Simulation summary

V_N+H defect near the interface of a pseudomorphic Al$_{0.25}$Ga$_{0.75}$N film on GaN(0001), 1.0 Å into the Al0.25Ga0.75N from interface 1, the Ga face, (0001), of GaN against Al0.25Ga0.75N by r²SCAN (remark: one site in one model; the passivant doesn't stay bonded at the defect; not checked against measurements) → binding energy (positive if bound) relative to interstitial H 5.0 Å into the Al0.25Ga0.75N (Fermi level at the VBM of GaN) 0.85 eV, binding energy (positive if bound) relative to interstitial H 5.0 Å into the Al0.25Ga0.75N (Fermi level at mid-gap of GaN) 0.85 eV